compound & space group & functional & bulk modulus [GPa] \\
\hline
BaFeGaAl$_2$ & P4/mmm, #123 & r²SCAN & 59 \\